We ran LAK + Landauer transport on the bcc Mo(110) / 4 atomic planes of CsCl-type RuAl(110) / bcc Mo(110) junction (ordered bottom → top, 4:2:4 lateral supercell, strained ≤2.8%, close-packed directions in parallel) (remark: the same calculation in r2SCAN missed its lab check on sharp joins of pure metals; an idealized interface) and found that its specific resistance is 6.19 fΩ m², its mean probability of electron backscattering at the interface is 88.1 % and its area-normalized Landauer conductance is 0.1423 ×10¹⁵ S/m².
We ran PBEsol+SOC + Landauer transport on the bcc W(110)/B (7 atoms/nm²)/bcc W(110) interface (bottom layer named first, in-plane close-packed directions parallel) (remark: the same calculation in r2SCAN missed its lab check on sharp joins of pure metals; an idealized interface) and found that its specific resistance is 0.580 fΩ m², its mean probability of electron backscattering at the interface is 30.2 % and its area-normalized Landauer conductance is 0.5211 ×10¹⁵ S/m².
We ran r²SCAN + Landauer transport on the Σ11 (332)[1-10] symmetric tilt grain boundary in L12 Al3Sc (remark: this method missed its lab check on pure metals' clean boundaries; a lower structure may exist; may depend on the cell's size) and found that its specific resistance is 1.52 fΩ m², its mean probability of electron backscattering at the interface is 45.6 % and its area-normalized Landauer conductance is 0.3001 ×10¹⁵ S/m².
We ran LAK + Landauer transport on the asymmetric 93° grain boundary (-1 -1 0)/(1 4 -3) in FeB-type TiSi (remark: the same calculation in r2SCAN missed its lab check on pure metals' clean boundaries; a lower structure may exist; may not be converged) and found that its specific resistance is 5.78 fΩ m², its mean electron reflectivity seen from the (1̄ 1̄ 0) grain is 58.0 %, its mean electron reflectivity seen from the (1 4 3̄) grain is 58.6 % and its area-normalized Landauer conductance is 0.1009 ×10¹⁵ S/m².
When the Σ11 (441)/(-2-25)[1-10] asymmetric tilt grain boundary in CsCl-type RhAl is calculated with PBEsol + Landauer transport (remark: the same calculation in r2SCAN missed its lab check on pure metals' clean boundaries), the specific resistance is 4.76 fΩ m², the mean electron reflectivity seen from the (441) grain is 66.9 %, the mean electron reflectivity seen from the (2̄2̄5) grain is 67.9 % and the area-normalized Landauer conductance is 0.1417 ×10¹⁵ S/m².
We ran LAK + Landauer transport on the Σ9 (111)/(-1-15)[1-10] asymmetric tilt grain boundary in CsCl-type RuAl (remark: the same calculation in r2SCAN missed its lab check on pure metals' clean boundaries) and found that its specific resistance is 1.51 fΩ m², its mean electron reflectivity seen from the (111) grain is 68.0 %, its mean electron reflectivity seen from the (1̄1̄5) grain is 65.6 % and its area-normalized Landauer conductance is 0.4437 ×10¹⁵ S/m².
When the asymmetric 61.9° grain boundary (1 -5 5)/(-7 -1 1) (Σ17) in fcc Ag is calculated with PBEsol + Landauer transport (remark: the same calculation in r2SCAN missed its lab check), the specific resistance is 0.163 fΩ m², the mean electron reflectivity seen from the (1 5̄ 5) grain is 14.2 %, the mean electron reflectivity seen from the (7̄ 1̄ 1) grain is 11.0 % and the area-normalized Landauer conductance is 0.7718 ×10¹⁵ S/m².
When the (404̄1) twin grain boundary in WC-structured TaN is calculated with PBEsol + Landauer transport (remark: the same calculation in r2SCAN missed its lab check on pure metals' clean boundaries; a lower structure may exist; sensitive to the cell, as the crystal has few channels), the specific resistance is 65.1 fΩ m², the mean probability of electron backscattering at the interface is 74.5 % and the area-normalized Landauer conductance is 0.01144 ×10¹⁵ S/m².